Relaxed structures from a DFT study of CoCp(CO)2 adsorbed on fluorinated rutile SnO2(110), with 4.7 terminal F and 4.7 bridging F per nm²

They can include metastable forms and reference structures, such as a clean host or a free molecule. Learned potentials proposed many of the starting structures, and made any amorphous part.

A slab (C7CoF24H5O86Sn48), relaxed in r2SCAN+rVV10 with the first 78 atoms held:
171
Lattice="11.7086 0 0 4.0184 10.9974 0 0 0 35" pbc="T T F"
F 2.622 1.834 5.001
F 5.241 3.667 5.001
F 7.865 5.499 5.001
F 10.487 7.33 5.001
F 13.108 9.16 5.001
F 4.019 10.996 5
F 7.162 0.92 5.77
F 9.783 2.751 5.77
F 12.404 4.586 5.769
F 3.317 6.419 5.77
F 5.939 8.251 5.77
F 8.559 10.085 5.769
Sn 11.705 0.003 6.897
Sn 2.618 1.837 6.897
Sn 5.239 3.67 6.898
Sn 7.86 5.502 6.898
Sn 10.481 7.336 6.897
Sn 13.102 9.168 6.897
O 9.626 0.186 7.003
O 4.697 1.655 7.011
O 12.247 2.019 7.004
O 7.318 3.487 7.01
O 3.159 3.853 7.006
O 9.939 5.321 7.011
O 5.781 5.686 7.006
O 12.559 7.154 7.012
O 8.402 7.519 7.005
O 3.473 8.987 7.01
O 11.023 9.352 7.005
O 6.094 10.82 7.011
Sn 5.851 0.004 7.1
Sn 8.472 1.837 7.101
Sn 11.093 3.67 7.098
Sn 13.714 5.503 7.1
Sn 4.627 7.336 7.1
Sn 7.248 9.169 7.099
O 7.161 0.921 8.353
O 9.782 2.755 8.352
O 12.402 4.587 8.352
O 3.316 6.42 8.352
O 5.937 8.254 8.352
O 8.558 10.087 8.352
O 11.704 0.006 8.982
O 2.617 1.838 8.983
O 5.239 3.671 8.984
O 7.86 5.503 8.984
O 10.481 7.336 8.983
O 13.102 9.17 8.983
Sn 1.308 0.92 10.277
Sn 3.929 2.753 10.277
Sn 6.55 4.586 10.278
Sn 9.171 6.419 10.278
Sn 11.792 8.252 10.277
Sn 14.413 10.085 10.277
O 9.217 0.771 10.363
Sn 7.162 0.921 10.416
O 5.106 1.071 10.364
O 11.839 2.604 10.364
Sn 9.783 2.753 10.415
O 7.727 2.903 10.363
O 2.751 4.437 10.364
Sn 12.404 4.586 10.414
O 10.348 4.736 10.364
O 5.373 6.27 10.362
Sn 3.317 6.42 10.415
O 12.969 6.569 10.362
O 7.994 8.103 10.363
Sn 5.938 8.252 10.415
O 3.882 8.402 10.363
O 10.614 9.936 10.362
Sn 8.559 10.085 10.415
O 6.503 10.235 10.362
O 11.706 0.004 11.594
O 2.618 1.837 11.595
O 5.239 3.671 11.595
O 7.86 5.504 11.595
O 10.482 7.336 11.595
O 13.102 9.169 11.594
O 7.155 0.916 12.462
O 9.783 2.753 12.457
O 12.411 4.591 12.461
O 3.318 6.423 12.467
O 5.937 8.255 12.467
O 8.555 10.086 12.467
Sn 11.705 0.005 13.623
Sn 2.62 1.839 13.627
Sn 5.239 3.672 13.63
Sn 7.86 5.505 13.63
Sn 10.48 7.336 13.63
Sn 13.101 9.167 13.627
O 9.648 0.153 13.709
O 4.675 1.689 13.715
O 12.272 1.988 13.711
O 7.296 3.521 13.713
O 3.184 3.821 13.714
O 9.916 5.353 13.712
O 5.805 5.653 13.718
O 12.536 7.186 13.715
O 8.426 7.485 13.716
O 3.448 9.021 13.721
O 11.045 9.318 13.714
O 6.071 10.855 13.724
Sn 5.847 0.002 13.779
Sn 8.467 1.833 13.756
Sn 11.099 3.674 13.753
Sn 13.718 5.506 13.779
Sn 4.628 7.338 13.781
Sn 7.248 9.169 13.782
O 7.164 0.925 15.089
O 9.787 2.75 15.062
O 12.398 4.583 15.089
O 3.317 6.417 15.098
O 5.94 8.251 15.097
O 8.563 10.084 15.101
O 11.694 0.019 15.709
O 2.622 1.85 15.714
O 5.242 3.669 15.719
O 7.866 5.499 15.719
O 10.479 7.333 15.72
O 13.09 9.171 15.71
Sn 1.313 0.917 16.934
Sn 14.413 10.078 16.937
Sn 3.929 2.76 16.963
Sn 6.547 4.594 16.958
Sn 9.167 6.423 16.963
Sn 11.787 8.254 16.959
O 9.239 0.737 17.115
O 5.086 1.109 17.114
O 11.86 2.569 17.127
Sn 9.786 2.746 17.101
O 7.718 2.943 17.118
O 2.767 4.406 17.116
O 10.316 4.755 17.134
O 5.394 6.243 17.111
O 12.94 6.6 17.103
O 8.014 8.073 17.115
O 3.859 8.437 17.087
O 10.643 9.915 17.13
O 6.48 10.271 17.091
Sn 7.155 0.929 17.16
Sn 12.402 4.595 17.159
Sn 3.316 6.424 17.176
Sn 5.936 8.255 17.175
Sn 8.557 10.087 17.179
F 11.697 0.018 18.317
F 2.604 1.839 18.318
F 5.244 3.67 18.318
F 7.863 5.495 18.325
F 10.483 7.333 18.318
F 13.113 9.167 18.306
F 7.216 1.012 19.1
F 9.808 2.641 19.091
F 12.361 4.56 19.093
F 3.293 6.434 19.091
F 5.904 8.304 19.091
F 8.558 10.114 19.095
H 12.433 2.444 19.919
C 9.017 0.254 20.798
C 11.941 2.228 20.853
O 12.585 10.213 20.865
H 0.307 0.008 21.01
Co 9.823 1.82 21.047
C 8.304 2.728 21.24
C 11.691 0.955 21.416
O 7.34 3.296 21.418
H 11.248 4.252 21.428
C 11.286 3.196 21.649
C 10.966 1.143 22.648
C 10.718 2.526 22.788
H 10.646 0.362 23.32
H 10.164 2.994 23.586

A slab (C7CoF24H5O86Sn48), relaxed in r2SCAN+rVV10 with the first 78 atoms held:
171
Lattice="11.7086 0 0 4.0184 10.9974 0 0 0 35" pbc="T T F"
F 2.622 1.834 5.001
F 5.241 3.667 5.001
F 7.865 5.499 5.001
F 10.487 7.33 5.001
F 13.108 9.16 5.001
F 4.019 10.996 5
F 7.162 0.92 5.77
F 9.783 2.751 5.77
F 12.404 4.586 5.769
F 3.317 6.419 5.77
F 5.939 8.251 5.77
F 8.559 10.085 5.769
Sn 11.705 0.003 6.897
Sn 2.618 1.837 6.897
Sn 5.239 3.67 6.898
Sn 7.86 5.502 6.898
Sn 10.481 7.336 6.897
Sn 13.102 9.168 6.897
O 9.626 0.186 7.003
O 4.697 1.655 7.011
O 12.247 2.019 7.004
O 7.318 3.487 7.01
O 3.159 3.853 7.006
O 9.939 5.321 7.011
O 5.781 5.686 7.006
O 12.559 7.154 7.012
O 8.402 7.519 7.005
O 3.473 8.987 7.01
O 11.023 9.352 7.005
O 6.094 10.82 7.011
Sn 5.851 0.004 7.1
Sn 8.472 1.837 7.101
Sn 11.093 3.67 7.098
Sn 13.714 5.503 7.1
Sn 4.627 7.336 7.1
Sn 7.248 9.169 7.099
O 7.161 0.921 8.353
O 9.782 2.755 8.352
O 12.402 4.587 8.352
O 3.316 6.42 8.352
O 5.937 8.254 8.352
O 8.558 10.087 8.352
O 11.704 0.006 8.982
O 2.617 1.838 8.983
O 5.239 3.671 8.984
O 7.86 5.503 8.984
O 10.481 7.336 8.983
O 13.102 9.17 8.983
Sn 1.308 0.92 10.277
Sn 3.929 2.753 10.277
Sn 6.55 4.586 10.278
Sn 9.171 6.419 10.278
Sn 11.792 8.252 10.277
Sn 14.413 10.085 10.277
O 9.217 0.771 10.363
Sn 7.162 0.921 10.416
O 5.106 1.071 10.364
O 11.839 2.604 10.364
Sn 9.783 2.753 10.415
O 7.727 2.903 10.363
O 2.751 4.437 10.364
Sn 12.404 4.586 10.414
O 10.348 4.736 10.364
O 5.373 6.27 10.362
Sn 3.317 6.42 10.415
O 12.969 6.569 10.362
O 7.994 8.103 10.363
Sn 5.938 8.252 10.415
O 3.882 8.402 10.363
O 10.614 9.936 10.362
Sn 8.559 10.085 10.415
O 6.503 10.235 10.362
O 11.706 0.004 11.594
O 2.618 1.837 11.595
O 5.239 3.671 11.595
O 7.86 5.504 11.595
O 10.482 7.336 11.595
O 13.102 9.169 11.594
O 7.164 0.918 12.468
O 9.782 2.749 12.467
O 12.397 4.582 12.461
O 3.316 6.42 12.457
O 5.944 8.257 12.461
O 8.562 10.085 12.467
Sn 11.708 0.006 13.627
Sn 2.619 1.837 13.63
Sn 5.24 3.669 13.63
Sn 7.86 5.501 13.631
Sn 10.479 7.334 13.627
Sn 13.103 9.168 13.623
O 9.652 0.152 13.723
O 4.674 1.689 13.718
O 12.272 1.987 13.715
O 7.295 3.521 13.716
O 3.183 3.82 13.713
O 9.915 5.352 13.714
O 5.804 5.653 13.713
O 12.536 7.185 13.709
O 8.424 7.484 13.715
O 3.452 9.02 13.71
O 11.048 9.316 13.721
O 6.073 10.852 13.714
Sn 5.853 0.004 13.782
Sn 8.472 1.836 13.783
Sn 11.09 3.667 13.778
Sn 13.709 5.499 13.755
Sn 4.633 7.34 13.755
Sn 7.252 9.171 13.78
O 7.161 0.923 15.097
O 9.783 2.758 15.101
O 12.409 4.587 15.089
O 3.314 6.425 15.063
O 5.932 8.248 15.09
O 8.557 10.087 15.099
O 0.01 0.003 15.714
O 2.618 1.84 15.719
O 5.237 3.676 15.719
O 7.857 5.501 15.72
O 10.479 7.323 15.71
O 13.113 9.153 15.708
Sn 11.785 8.254 16.936
Sn 14.412 10.092 16.934
Sn 1.314 0.919 16.963
Sn 3.935 2.748 16.958
Sn 6.551 4.581 16.963
Sn 9.17 6.414 16.959
O 9.243 0.737 17.09
O 5.088 1.1 17.112
O 11.868 2.571 17.113
O 7.705 2.932 17.115
O 2.786 4.414 17.118
O 10.338 4.769 17.13
O 5.379 6.232 17.135
Sn 3.31 6.424 17.102
O 12.943 6.6 17.115
O 8.013 8.065 17.103
O 3.856 8.433 17.128
O 10.64 9.901 17.086
O 6.479 10.26 17.117
Sn 7.164 0.918 17.175
Sn 9.784 2.751 17.179
Sn 12.409 4.577 17.159
Sn 5.945 8.247 17.16
Sn 8.563 10.082 17.176
F 2.619 1.842 18.318
F 5.232 3.675 18.325
F 7.858 5.505 18.319
F 10.483 7.347 18.305
F 13.111 9.156 18.316
F 15.721 10.987 18.318
F 7.2 0.869 19.091
F 9.81 2.742 19.095
F 12.508 4.604 19.1
F 3.216 6.481 19.092
F 5.897 8.22 19.094
F 8.565 10.058 19.091
H 3.955 8.995 19.924
C 12.397 6.553 20.792
O 11.267 6.481 20.859
C 3.56 8.621 20.854
Co 14.143 6.781 21.045
H 13.212 9.47 20.96
C 2.772 5.045 21.244
O 2.98 3.946 21.424
C 13.977 8.838 21.388
H 5.201 7.27 21.48
C 4.221 7.677 21.674
C 13.875 8.107 22.627
C 3.37 7.392 22.8
H 13.017 8.088 23.281
H 3.599 6.718 23.611

A slab (C7CoF24H5O86Sn48), relaxed in r2SCAN+rVV10 with the first 78 atoms held:
171
Lattice="11.7086 0 0 4.0184 10.9974 0 0 0 35" pbc="T T F"
F 2.622 1.834 5.001
F 5.241 3.667 5.001
F 7.865 5.499 5.001
F 10.487 7.33 5.001
F 13.108 9.16 5.001
F 4.019 10.996 5
F 7.162 0.92 5.77
F 9.783 2.751 5.77
F 12.404 4.586 5.769
F 3.317 6.419 5.77
F 5.939 8.251 5.77
F 8.559 10.085 5.769
Sn 11.705 0.003 6.897
Sn 2.618 1.837 6.897
Sn 5.239 3.67 6.898
Sn 7.86 5.502 6.898
Sn 10.481 7.336 6.897
Sn 13.102 9.168 6.897
O 9.626 0.186 7.003
O 4.697 1.655 7.011
O 12.247 2.019 7.004
O 7.318 3.487 7.01
O 3.159 3.853 7.006
O 9.939 5.321 7.011
O 5.781 5.686 7.006
O 12.559 7.154 7.012
O 8.402 7.519 7.005
O 3.473 8.987 7.01
O 11.023 9.352 7.005
O 6.094 10.82 7.011
Sn 5.851 0.004 7.1
Sn 8.472 1.837 7.101
Sn 11.093 3.67 7.098
Sn 13.714 5.503 7.1
Sn 4.627 7.336 7.1
Sn 7.248 9.169 7.099
O 7.161 0.921 8.353
O 9.782 2.755 8.352
O 12.402 4.587 8.352
O 3.316 6.42 8.352
O 5.937 8.254 8.352
O 8.558 10.087 8.352
O 11.704 0.006 8.982
O 2.617 1.838 8.983
O 5.239 3.671 8.984
O 7.86 5.503 8.984
O 10.481 7.336 8.983
O 13.102 9.17 8.983
Sn 1.308 0.92 10.277
Sn 3.929 2.753 10.277
Sn 6.55 4.586 10.278
Sn 9.171 6.419 10.278
Sn 11.792 8.252 10.277
Sn 14.413 10.085 10.277
O 9.217 0.771 10.363
Sn 7.162 0.921 10.416
O 5.106 1.071 10.364
O 11.839 2.604 10.364
Sn 9.783 2.753 10.415
O 7.727 2.903 10.363
O 2.751 4.437 10.364
Sn 12.404 4.586 10.414
O 10.348 4.736 10.364
O 5.373 6.27 10.362
Sn 3.317 6.42 10.415
O 12.969 6.569 10.362
O 7.994 8.103 10.363
Sn 5.938 8.252 10.415
O 3.882 8.402 10.363
O 10.614 9.936 10.362
Sn 8.559 10.085 10.415
O 6.503 10.235 10.362
O 11.706 0.004 11.594
O 2.618 1.837 11.595
O 5.239 3.671 11.595
O 7.86 5.504 11.595
O 10.482 7.336 11.595
O 13.102 9.169 11.594
O 7.163 0.919 12.462
O 9.783 2.753 12.461
O 12.402 4.587 12.46
O 3.317 6.422 12.461
O 5.938 8.252 12.463
O 8.559 10.082 12.462
Sn 11.708 0.006 13.627
Sn 2.619 1.837 13.631
Sn 5.239 3.669 13.631
Sn 7.858 5.502 13.629
Sn 10.48 7.335 13.627
Sn 13.103 9.169 13.625
O 9.652 0.154 13.71
O 4.674 1.688 13.706
O 12.272 1.988 13.706
O 7.294 3.52 13.704
O 3.184 3.819 13.706
O 9.915 5.353 13.707
O 5.803 5.652 13.709
O 12.537 7.186 13.707
O 8.425 7.484 13.71
O 3.451 9.021 13.708
O 11.046 9.317 13.708
O 6.073 10.853 13.705
Sn 5.85 0.003 13.77
Sn 8.473 1.837 13.773
Sn 11.093 3.67 13.772
Sn 13.715 5.503 13.768
Sn 4.628 7.337 13.776
Sn 7.248 9.168 13.776
O 7.159 0.922 15.081
O 9.782 2.755 15.085
O 12.407 4.586 15.08
O 3.314 6.418 15.083
O 5.936 8.254 15.088
O 8.558 10.089 15.085
O 0.01 0.008 15.706
O 2.623 1.836 15.714
O 5.238 3.666 15.713
O 7.854 5.495 15.709
O 10.478 7.334 15.706
O 13.105 9.167 15.703
Sn 9.165 6.415 16.943
Sn 11.789 8.253 16.937
Sn 14.421 10.088 16.933
Sn 1.313 0.921 16.96
Sn 3.93 2.752 16.96
Sn 6.546 4.584 16.958
O 9.246 0.74 17.081
O 5.089 1.099 17.117
O 11.863 2.572 17.092
O 7.697 2.929 17.095
O 2.774 4.407 17.098
Sn 12.404 4.581 17.148
O 10.327 4.77 17.072
O 5.389 6.234 17.097
O 12.942 6.603 17.095
O 8.012 8.065 17.077
O 3.859 8.433 17.08
O 10.642 9.904 17.075
O 6.488 10.268 17.103
Sn 7.166 0.919 17.151
Sn 9.781 2.757 17.161
Sn 3.316 6.42 17.155
Sn 5.937 8.252 17.167
Sn 8.562 10.078 17.159
F 2.619 1.841 18.309
F 5.237 3.67 18.309
F 7.862 5.502 18.302
F 10.471 7.336 18.305
F 13.102 9.179 18.309
F 4.018 10.996 18.299
F 7.231 0.852 19.078
F 9.765 2.783 19.072
F 12.385 4.625 19.068
F 3.269 6.47 19.078
F 5.919 8.251 19.081
F 8.625 10.01 19.074
H 12.543 6.706 19.799
C 12.461 7.232 20.736
O 9.998 0.476 20.791
C 13.245 10.64 20.842
H 14.556 7.869 21.085
Co 12.112 9.311 21.081
H 10.282 7.159 21.196
C 10.67 10.331 21.195
C 13.534 7.842 21.432
C 11.279 7.457 21.482
O 9.781 10.982 21.468
C 11.641 8.122 22.707
C 13.031 8.359 22.677
H 13.609 8.873 23.43
H 10.958 8.424 23.486

A slab (C7CoF24H5O86Sn48), relaxed in r2SCAN+rVV10 with the first 78 atoms held:
171
Lattice="11.7086 0 0 4.0184 10.9974 0 0 0 35" pbc="T T F"
F 2.622 1.834 5.001
F 5.241 3.667 5.001
F 7.865 5.499 5.001
F 10.487 7.33 5.001
F 13.108 9.16 5.001
F 4.019 10.996 5
F 7.162 0.92 5.77
F 9.783 2.751 5.77
F 12.404 4.586 5.769
F 3.317 6.419 5.77
F 5.939 8.251 5.77
F 8.559 10.085 5.769
Sn 11.705 0.003 6.897
Sn 2.618 1.837 6.897
Sn 5.239 3.67 6.898
Sn 7.86 5.502 6.898
Sn 10.481 7.336 6.897
Sn 13.102 9.168 6.897
O 9.626 0.186 7.003
O 4.697 1.655 7.011
O 12.247 2.019 7.004
O 7.318 3.487 7.01
O 3.159 3.853 7.006
O 9.939 5.321 7.011
O 5.781 5.686 7.006
O 12.559 7.154 7.012
O 8.402 7.519 7.005
O 3.473 8.987 7.01
O 11.023 9.352 7.005
O 6.094 10.82 7.011
Sn 5.851 0.004 7.1
Sn 8.472 1.837 7.101
Sn 11.093 3.67 7.098
Sn 13.714 5.503 7.1
Sn 4.627 7.336 7.1
Sn 7.248 9.169 7.099
O 7.161 0.921 8.353
O 9.782 2.755 8.352
O 12.402 4.587 8.352
O 3.316 6.42 8.352
O 5.937 8.254 8.352
O 8.558 10.087 8.352
O 11.704 0.006 8.982
O 2.617 1.838 8.983
O 5.239 3.671 8.984
O 7.86 5.503 8.984
O 10.481 7.336 8.983
O 13.102 9.17 8.983
Sn 1.308 0.92 10.277
Sn 3.929 2.753 10.277
Sn 6.55 4.586 10.278
Sn 9.171 6.419 10.278
Sn 11.792 8.252 10.277
Sn 14.413 10.085 10.277
O 9.217 0.771 10.363
Sn 7.162 0.921 10.416
O 5.106 1.071 10.364
O 11.839 2.604 10.364
Sn 9.783 2.753 10.415
O 7.727 2.903 10.363
O 2.751 4.437 10.364
Sn 12.404 4.586 10.414
O 10.348 4.736 10.364
O 5.373 6.27 10.362
Sn 3.317 6.42 10.415
O 12.969 6.569 10.362
O 7.994 8.103 10.363
Sn 5.938 8.252 10.415
O 3.882 8.402 10.363
O 10.614 9.936 10.362
Sn 8.559 10.085 10.415
O 6.503 10.235 10.362
O 11.706 0.004 11.594
O 2.618 1.837 11.595
O 5.239 3.671 11.595
O 7.86 5.504 11.595
O 10.482 7.336 11.595
O 13.102 9.169 11.594
O 7.162 0.92 12.457
O 9.79 2.758 12.461
O 12.405 4.59 12.467
O 3.316 6.423 12.467
O 5.934 8.253 12.467
O 8.552 10.081 12.461
Sn 11.708 0.006 13.627
Sn 2.618 1.839 13.63
Sn 5.239 3.672 13.63
Sn 7.859 5.503 13.631
Sn 10.48 7.334 13.627
Sn 13.102 9.169 13.623
O 9.651 0.155 13.711
O 4.675 1.688 13.713
O 12.271 1.988 13.714
O 7.295 3.52 13.712
O 3.184 3.819 13.718
O 9.914 5.352 13.715
O 5.805 5.652 13.716
O 12.536 7.188 13.721
O 8.424 7.485 13.714
O 3.45 9.022 13.723
O 11.045 9.318 13.71
O 6.072 10.853 13.715
Sn 5.845 0 13.756
Sn 8.478 1.841 13.755
Sn 11.097 3.673 13.779
Sn 13.716 5.504 13.781
Sn 4.627 7.336 13.782
Sn 7.244 9.166 13.779
O 7.166 0.916 15.063
O 9.777 2.75 15.09
O 12.405 4.584 15.098
O 3.319 6.418 15.097
O 5.942 8.251 15.101
O 8.561 10.089 15.089
O 11.709 0.017 15.714
O 2.621 1.836 15.719
O 5.245 3.666 15.719
O 7.858 5.5 15.72
O 10.469 7.338 15.71
O 13.091 9.184 15.709
Sn 11.792 8.245 16.936
Sn 14.42 10.082 16.934
Sn 1.308 0.927 16.963
Sn 3.926 2.761 16.958
Sn 6.545 4.59 16.963
Sn 9.166 6.42 16.959
O 9.239 0.736 17.128
Sn 7.165 0.912 17.102
O 5.096 1.11 17.119
O 11.855 2.573 17.116
O 7.694 2.922 17.135
O 2.774 4.409 17.111
O 10.319 4.767 17.103
O 5.393 6.239 17.115
O 12.947 6.604 17.086
O 8.022 8.082 17.13
O 3.859 8.438 17.09
O 10.636 9.901 17.116
O 6.482 10.273 17.113
Sn 9.781 2.762 17.16
Sn 12.403 4.591 17.176
Sn 3.315 6.422 17.175
Sn 5.936 8.254 17.179
Sn 8.552 10.093 17.159
F 11.691 0.007 18.319
F 2.623 1.837 18.318
F 5.242 3.662 18.325
F 7.862 5.499 18.318
F 10.493 7.332 18.305
F 13.094 9.182 18.318
F 7.187 0.805 19.092
F 9.74 2.728 19.094
F 12.381 4.602 19.09
F 3.283 6.471 19.09
F 5.936 8.281 19.095
F 8.61 10.176 19.1
H 9.801 0.631 19.929
C 10.408 9.408 20.793
C 9.311 0.399 20.859
O 9.957 8.37 20.858
H 13.417 9.174 20.984
Co 11.214 10.974 21.046
C 5.678 0.887 21.234
O 4.714 1.458 21.406
C 13.086 10.113 21.404
H 8.605 2.41 21.464
C 8.65 1.351 21.669
C 12.36 10.28 22.638
C 8.084 0.66 22.797
H 12.044 9.487 23.298
H 7.527 1.114 23.603

A slab (C7CoF24H5O86Sn48), relaxed in r2SCAN+rVV10 with the first 78 atoms held:
171
Lattice="11.7086 0 0 4.0184 10.9974 0 0 0 35" pbc="T T F"
F 2.622 1.834 5.001
F 5.241 3.667 5.001
F 7.865 5.499 5.001
F 10.487 7.33 5.001
F 13.108 9.16 5.001
F 4.019 10.996 5
F 7.162 0.92 5.77
F 9.783 2.751 5.77
F 12.404 4.586 5.769
F 3.317 6.419 5.77
F 5.939 8.251 5.77
F 8.559 10.085 5.769
Sn 11.705 0.003 6.897
Sn 2.618 1.837 6.897
Sn 5.239 3.67 6.898
Sn 7.86 5.502 6.898
Sn 10.481 7.336 6.897
Sn 13.102 9.168 6.897
O 9.626 0.186 7.003
O 4.697 1.655 7.011
O 12.247 2.019 7.004
O 7.318 3.487 7.01
O 3.159 3.853 7.006
O 9.939 5.321 7.011
O 5.781 5.686 7.006
O 12.559 7.154 7.012
O 8.402 7.519 7.005
O 3.473 8.987 7.01
O 11.023 9.352 7.005
O 6.094 10.82 7.011
Sn 5.851 0.004 7.1
Sn 8.472 1.837 7.101
Sn 11.093 3.67 7.098
Sn 13.714 5.503 7.1
Sn 4.627 7.336 7.1
Sn 7.248 9.169 7.099
O 7.161 0.921 8.353
O 9.782 2.755 8.352
O 12.402 4.587 8.352
O 3.316 6.42 8.352
O 5.937 8.254 8.352
O 8.558 10.087 8.352
O 11.704 0.006 8.982
O 2.617 1.838 8.983
O 5.239 3.671 8.984
O 7.86 5.503 8.984
O 10.481 7.336 8.983
O 13.102 9.17 8.983
Sn 1.308 0.92 10.277
Sn 3.929 2.753 10.277
Sn 6.55 4.586 10.278
Sn 9.171 6.419 10.278
Sn 11.792 8.252 10.277
Sn 14.413 10.085 10.277
O 9.217 0.771 10.363
Sn 7.162 0.921 10.416
O 5.106 1.071 10.364
O 11.839 2.604 10.364
Sn 9.783 2.753 10.415
O 7.727 2.903 10.363
O 2.751 4.437 10.364
Sn 12.404 4.586 10.414
O 10.348 4.736 10.364
O 5.373 6.27 10.362
Sn 3.317 6.42 10.415
O 12.969 6.569 10.362
O 7.994 8.103 10.363
Sn 5.938 8.252 10.415
O 3.882 8.402 10.363
O 10.614 9.936 10.362
Sn 8.559 10.085 10.415
O 6.503 10.235 10.362
O 11.706 0.004 11.594
O 2.618 1.837 11.595
O 5.239 3.671 11.595
O 7.86 5.504 11.595
O 10.482 7.336 11.595
O 13.102 9.169 11.594
O 7.162 0.92 12.455
O 9.791 2.759 12.461
O 12.405 4.588 12.468
O 3.316 6.42 12.467
O 5.936 8.251 12.469
O 8.55 10.079 12.461
Sn 11.707 0.004 13.627
Sn 2.616 1.837 13.628
Sn 5.239 3.67 13.627
Sn 7.86 5.505 13.63
Sn 10.48 7.333 13.628
Sn 13.103 9.168 13.625
O 9.65 0.154 13.71
O 4.673 1.687 13.71
O 12.27 1.986 13.714
O 7.296 3.521 13.711
O 3.184 3.818 13.72
O 9.915 5.352 13.714
O 5.805 5.651 13.72
O 12.536 7.187 13.72
O 8.425 7.486 13.714
O 3.449 9.02 13.718
O 11.045 9.317 13.712
O 6.072 10.852 13.713
Sn 8.481 1.843 13.752
Sn 11.097 3.672 13.784
Sn 13.715 5.503 13.781
Sn 4.627 7.335 13.782
Sn 7.245 9.166 13.784
Sn 9.861 10.995 13.751
O 7.159 0.922 15.049
O 9.777 2.751 15.094
O 12.403 4.585 15.101
O 3.317 6.419 15.097
O 5.939 8.252 15.103
O 8.564 10.089 15.094
O 0.001 0.007 15.713
O 2.617 1.831 15.714
O 5.246 3.661 15.715
O 7.865 5.505 15.718
O 10.472 7.332 15.715
O 13.098 9.176 15.712
Sn 3.922 2.758 16.946
Sn 11.793 8.243 16.939
Sn 14.42 10.081 16.945
Sn 1.307 0.919 16.96
Sn 6.548 4.592 16.95
Sn 9.171 6.417 16.967
O 9.231 0.73 17.105
Sn 7.162 0.92 17.076
O 5.091 1.107 17.122
O 11.853 2.567 17.117
O 7.696 2.929 17.117
O 2.775 4.405 17.102
O 10.319 4.761 17.124
O 5.394 6.237 17.105
O 12.945 6.599 17.099
O 8.024 8.076 17.126
O 3.86 8.434 17.101
O 10.645 9.908 17.114
O 6.489 10.269 17.122
Sn 9.783 2.75 17.175
Sn 12.404 4.585 17.179
Sn 3.316 6.419 17.175
Sn 5.938 8.251 17.181
Sn 8.56 10.085 17.174
F 11.696 0.004 18.314
F 2.617 1.838 18.307
F 5.253 3.649 18.328
F 7.857 5.497 18.318
F 10.486 7.347 18.318
F 13.095 9.173 18.317
F 7.174 0.915 19.061
F 9.7 2.683 19.107
F 12.393 4.577 19.094
F 3.313 6.423 19.089
F 5.952 8.264 19.097
F 8.641 10.149 19.112
H 12.178 9.828 20.294
C 5.078 1.662 20.798
O 3.973 1.914 20.769
C 7.378 2.951 20.925
O 7.713 4.033 20.95
Co 6.791 1.274 21.062
C 11.829 10.359 21.165
H 9.713 9.689 21.327
H 9.51 0.733 21.602
C 10.52 10.304 21.698
C 8.514 0.389 21.837
C 6.437 0.215 22.817
C 7.676 0.883 22.901
H 5.577 0.382 23.446
H 7.94 1.655 23.607
